BuNH2 adsorbed on bare Mo(110), undissociated, 0.89 molecules/nm²
functional: r2SCAN+rVV10
net charge of the adsorbed species by Bader partitioning: -0.01 e
ΔΦ_ads: -1.08 eV

AlBr2I(ads) → AlBr2(ads) + I(ads) on Al3Sc(111) with mixed Al/Sc termination
functional: optB88-vdW//rev-vdW-DF2
remark: the same calculation in rev-vdW-DF2 missed its lab check; the saddle has no imaginary mode on a rigid slab
energy barrier for the surface reaction from the adsorbed initial state: 0.11 eV
transition-state energy relative to the gas-phase reactant: -2.18 eV

the reaction RuCl2(CO)* → RuCl2* + CO* on Ru/Si-terminated CsCl-type RuSi(110)
functional: harmonic transition-state theory on rev-vdW-DF2
remark: this method missed its lab check on barriers
log10 of the rate constant of the forward reaction in s⁻¹ at 200 °C: 2.3
log10 of the rate constant of the forward reaction in s⁻¹ at 300 °C: 4.1
log10 of the rate constant of the forward reaction in s⁻¹ at 400 °C: 5.4
log10 of the backward rate constant in site⁻¹ s⁻¹ at 300 °C and unit coverages: 2.4

gaseous Mo(iPrCp)H2⁺, triplet, rearranged, cation of: dihydrido(isopropylcyclopentadienyl)molybdenum
functional: ωB97X-D3(BJ)
zero point energy (ZPE): 5.028 eV

amorphous InGaZnO4, In atom (neighbours O at 2.02, 2.07, 2.14, 2.18 and 2.28 Å; nearest metal Zn at 3.03 Å; 2.74 Å from the defect) at an O vacancy holding one H (charge 0; as H on metal; the missing O was bonded to 2 In and 1 Ga; nearest metals Ga at 2.1 Å, Ga at 2.3 Å, In at 2.5 Å, In at 2.7 Å and In at 3.4 Å)
functional: HSE06 on r2SCAN geometries
remark: a learned potential made the glass; it may ionize in a larger cell; this form is never the stable one in HSE06
l = 0 component of the spin population in the atom's PAW augmentation sphere: 0.007 electrons
p contribution to the atom's net spin in its projector augmented-wave (PAW) sphere: 0.003 electrons
local d spin magnetization in the PAW sphere: 0.001 electrons

bare W(110), reaction HfCl4 → HfCl3* + Cl* at a full inhibitor layer of 1-hexyne (bound by BuCCH → C6H9* + ½ H2; 5.4 per nm²), less one molecule per cell,, 1.48 nm² cell, gas at 10 Pa
functional: transition-state theory on r2SCAN+rVV10
remark: not checked against measurements; from a constrained structure, not a true saddle; other bonds change too; the product can fall back, so it assumes a further step that takes 1 s; the top may be a constrained point on the way into the layer; with estimated vibrations
log10 of the net turnover frequency in s⁻¹ at 150 °C, neglecting competing reactions: -11.3
log10 of the net turnover frequency in s⁻¹ at 250 °C, neglecting competing reactions: -10.5
log10 of the net turnover frequency in s⁻¹ at 350 °C, neglecting competing reactions: -11.0

clean GaN(10-10), surface Ga atom (bonded to 3 N, and to O of the adsorbate; 0.1 Å below the adsorbate-free surface's top heavy atom) beside reacted MoO2Cl2 (split into ClMoO2 (on Ga and N) and Cl (on Ga)), areal coverage of 1.01 per square nanometer
functional: r2SCAN on r2SCAN+rVV10 geometries
remark: other products may be lower
Bader charge on Ga in the ground state: 1.67 e
Bader charge on core-ionised Ga, counting the hole's positive charge: 2.00 e

gas-phase electron-impact dissociative ionization P(SiH3) + e⁻ → SiH3⁺ + P + 2e⁻
functional: PBE0-D3(BJ)//ωB97X-D3(BJ)
remark: not checked against measurements
thermochemical onset at 0 K: 10.92 eV

Ti2N (P42/mnm), neutral Ti vacancy, removed Ti referred to the pure element
functional: r2SCAN+rVV10 on rescaled r2SCAN geometries
remark: not checked against measurements
energy of formation: 3.98 eV

substitutional Ti at the Si site 2.1 Å below the Sc-terminated ScSi(010) surface, axes c < a < b, Ti relaxes off the site
functional: r2SCAN+rVV10 on rescaled rev-vdW-DF2 geometries
remark: the same calculation in rev-vdW-DF2 missed its lab check on pure metals; a host atom moved far off its site
Ti_Si defect formation energy with chemical potentials from solid Ti and solid Si: 3.05 eV

C2H4 on α-cristobalite SiO2 (101) with 4.9 CH3 groups bonded to Si per square nanometre, undissociated, 0.61 molecules/nm²
functional: r2SCAN+rVV10
d_min(C_ads···H_surf), nonbonded: 2.71 Å
largest-magnitude change in C-H bond length on adsorption (signed): 0.003 Å
largest C-C bond length change, adsorbed minus free molecule: 0.000 Å

non-crystalline In-Zn oxide of metal composition In:Zn = 1:1, O atom (neighbours Zn at 2.00 Å (which has 5 O), In at 2.21 Å (6 O), In at 2.24 Å (6 O), Zn at 2.36 Å (6 O); 2.41 Å from the defect) at interstitial H (charge 0; as H on metal; nearest metals Zn at 1.7 Å, In at 2.1 Å, In at 2.4 Å, In at 3.0 Å and In at 3.3 Å)
functional: HSE06 on r2SCAN geometries
remark: a learned potential made the glass; the structure isn't a minimum in HSE06; this form is never the stable one in HSE06
l = 0 component of the spin population in the atom's PAW augmentation sphere: 0.005 electrons
p contribution to the atom's net spin in its projector augmented-wave (PAW) sphere: 0.151 electrons

α-Al2O3 (R-3c), P on O's site, charge +5, P relaxed off the site, like an interstitial beside a vacancy
functional: r2SCAN
minimum principal value of the onsite force-constant tensor Φii of the phosphorus atom: 6.6 eV/Å²
on-site IFC of P (intermediate axis): 38.7 eV/Å²
on-site IFC of P (stiffest axis): 51.7 eV/Å²

non-crystalline In-Ga oxide of metal composition In:Ga = 1:2, O vacancy (charge +1; the missing O was bonded to 2 In and 1 Ga; nearest metals Ga at 1.9 Å, In at 2.7 Å, Ga at 3.0 Å, Ga at 3.2 Å and In at 3.2 Å)
functional: HSE06 on r2SCAN geometries
remark: not checked against measurements; a learned potential made the glass; it may ionize in a larger cell; this form is never the stable one in HSE06
standard deviation of the complete electron paramagnetic resonance line shape from hyperfine coupling to indium, gallium and hydrogen nuclei: 162.6 mT
standard deviation of the full EPR spectrum due to In, Ga and H hyperfine splittings excluding the largest-contributing nucleus: 21.0 mT
spin participation number divided by the number of atoms in the cell (N ≈ 180): 0.018

free-standing (210) slab of antipolar orthorhombic (Pbca) ZrO2 with 5 cation layers, indexing cell: 10.1 × 5.3 × 5.1 Å, adsorbates: none
functional: r2SCAN+rVV10
remark: not checked against measurements
effective coordination number in cation layer 1, counted from the surface with the higher vacuum level: 4.5
effective coordination number in cation layer 2, counted from the surface with the higher vacuum level: 6.6
effective coordination number in cation layer 3, counted from the surface with the higher vacuum level: 6.9
effective coordination number in cation layer 4, counted from the surface with the higher vacuum level: 6.6
effective coordination number in cation layer 5, counted from the surface with the higher vacuum level: 5.3

NH2/NH-terminated amorphous Si3N4 (4.3 NH2/nm², 4.3 NH/nm²), reaction N-H* + MoOF4 → N-MoOF3* + HF at a full inhibitor layer of acetylacetone (enol) (bound by Hacac + NH2* → C5H7O2* + NH3; 3.4 per nm²), 1.16 nm² supercell
functional: r2SCAN+rVV10
remark: not checked against measurements; from a constrained structure, not a true saddle; its edge-sharing tetrahedra may be unusually reactive; one patch of a glass that a learned potential made; the slab has a lower form
ETS relative to the separated reactants: 0.49 eV
ETS − EIS, with the adsorbed state as initial state (IS): 1.80 eV
transition-state energy difference between the inhibited and uninhibited surfaces (inhibited − uninhibited, each at its best site): 1.16 eV

intermetallic CoAl (Pm-3m), interstitial B atom, energetically preferred site, B with 2 Co and 4 Al neighbors, B2H6 as the B source, H2 released
functional: r2SCAN
remark: not checked against measurements; run without spin, though r2SCAN would give the crystal moments
heat of solution without zero-point correction: 3.58 eV
heat of solution with zero-point correction: 3.28 eV

titanium silicide (TiSi2) (Fddd), interstitial B atom, a shortest, b intermediate, c longest
functional: PBEsol + defect scattering theory
remark: not checked against measurements
direction-averaged residual resistivity per atomic percent in the dilute limit: 5.69 μΩ cm per at.%

amorphous In-Ga-Zn oxide (In:Ga:Zn = 1:3:6), Zn atom (bonded to 3 O; 3.17 Å from the defect) at an O vacancy holding one H (charge +1; as H on metal; the missing O was bonded to 2 Ga and 1 Zn; nearest metals Ga at 1.8 Å, Zn at 2.3 Å, Ga at 2.3 Å, Zn at 3.1 Å and Ga at 3.1 Å)
functional: LAK on r2SCAN geometries
remark: such values missed their lab check; a learned potential made the glass
⁶⁷Zn quadrupole coupling constant (C_Q): 54.7 MHz

isolated neutral Si–Ti diatomic system, lowest electronic state found, classical scattering, repulsive part of the potential, vs. center-of-mass energy
functional: scalar-relativistic r2SCAN
remark: not checked against measurements
transport cross section at 100 eV: 3.16 Å²
transport cross section at 300 eV: 1.83 Å²
transport cross section at 1000 eV: 0.808 Å²
transport cross section at 3000 eV: 0.359 Å²

O interstitial in 3:1:2 (In:Ga:Zn) amorphous In-Ga-Zn oxide, O_a–O_b peroxo species when q = 0, r(O_a–In) = 2.12, 2.20 Å, r(O_b–Zn) = 2.03 Å, r(O_b–In) = 2.19, 2.27 Å
functional: HISS
remark: a learned potential made the glass; not checked against measurements, and a related check on crystals missed; a single hole may be bound too weakly; one site in one model
effective electron–electron correlation energy U: -0.31 eV

intermetallic RuAl (Pm-3m), Cu diffusion via vacancies, replacing ruthenium, with a ruthenium-site vacancy as its partner
functional: optB86b-vdW on r2SCAN geometries
remark: not checked against measurements
vacancy–solute binding energy, positive for attraction: 0.20 eV

gaseous NEtMe, name: ethylmethylaminyl radical
functional: ωB97X-D3(BJ)
Hirshfeld spin density on the CH2 group: 0.12
Hirshfeld Nα − Nβ for the N atom: 0.75

saddle point for the gas-phase SiF4 + HCl → SiClF3 + HF protonolysis reaction, on the singlet potential energy surface
functional: ωB97X-D3(BJ)
r(Si–F) for the bond being broken: 1.78 Å
Mayer bond order for the Si-F bond being cleaved: 0.76
r(H–Cl) for the bond being broken: 1.46 Å
Mayer bond order for the H-Cl bond being cleaved: 0.60
interatomic distance R(Si-Cl) of the incipient bond: 2.32 Å
Mayer's bond order for the nascent silicon-chlorine bond: 0.70

gas-phase dissociation SiH2Et2 → SiHEt2 + H
functional: PBE0-D3(BJ)//ωB97X-D3(BJ)
remark: not checked against measurements
dissociation energy at 0 K: 3.75 eV

titanium carbide (TiC) (Fm-3m), Mg solute, rich limits from the elemental reference phases or the onset of spontaneous vacancy formation, neglecting secondary compound phases
functional: optB86b-vdW on r2SCAN geometries
remark: not checked against measurements
Q_int (equilibrium, Ti-rich, from the most stable site): 6.02 eV
Q_int (equilibrium, C-rich, from the most stable site): 6.88 eV

reaction MoCp2(NH)* → MoCp2* + NH* on Mo/N-terminated β-Mo2N(001)
functional: harmonic transition-state theory on r2SCAN+rVV10//rev-vdW-DF2
remark: the same calculation in rev-vdW-DF2 missed its lab check on barriers; the barrier may be far too high, as the path may not begin at the reactant's lowest pose
log10 of the backward rate constant in site⁻¹ s⁻¹ at 300 °C and unit coverages: 2.8

chlorine incorporated at one Si lattice site 2.5 Å beneath the Si-terminated (112) surface of WSi2 (tetragonal)
functional: RPBE on rescaled rev-vdW-DF2 geometries
remark: the same calculation in rev-vdW-DF2 missed its lab check on pure metals; metastable, as a structure with a displaced host atom lies over 1 eV lower
substitutional formation energy E_f (μ_Cl from gaseous HCl minus 1/2 H2, μ_Si from bulk solid Si): 4.51 eV
solute segregation energy (zero at the corresponding site 4.4 Å deep, negative where this site is more stable): -0.04 eV

non-crystalline Ga-Zn oxide of metal composition Ga:Zn = 5:1, Zn atom (bonded to 4 O; 3.78 Å from the defect) at interstitial H (charge -1; as H on metal; nearest metals Ga at 1.7 Å, Ga at 2.0 Å, Ga at 2.5 Å, Zn at 2.9 Å and Ga at 3.1 Å)
functional: r2SCAN
remark: such values missed their lab check; a learned potential made the glass; usually not the lowest form at this charge
⁶⁷Zn quadrupole coupling constant (C_Q): 38.4 MHz
asymmetry ηQ of the quadrupole coupling tensor: 0.83

CH3NH2(ads) → CH2NH2(ads) + H(ads) on CoSi2(110) with mixed Co/Si termination
functional: RPBE//rev-vdW-DF2
remark: not checked against measurements
energy of reaction with all species adsorbed separately: 0.37 eV

MoF6 adsorbed on hydroxylated bixbyite Y2O3(111), with 3.1 bridging OH per nm², coverage 0.52 per nm², intact
functional: HSE06-D3//r2SCAN+rVV10
remark: not checked against measurements; a bond of the surface opens
Ead (negative values indicate attraction to the surface): -4.03 eV

Dy-doped tetragonal (P42/nmc) Hf0.5Zr0.5O2 with Dy on 18.8% of cation sites and compensating vacancies on 4.69% of O sites, zero external stress, random alloy modelled by one Hf13Zr13Dy6O61 SQS
functional: HSE06 on r2SCAN+rVV10 geometries
remark: not checked against measurements; the polar phase is strongly distorted; a more distorted form of the stress-free polar phase is lower; the tetragonal cell is distorted, and is tetragonal only on average; nearer to cubic than to tetragonal; 4f levels left out
top of the occupied states relative to that of the polar Pca2_1 phase, anion-aligned: -0.02 eV
ΔE_CBM vs polar Pca21 phase (anion alignment): 0.24 eV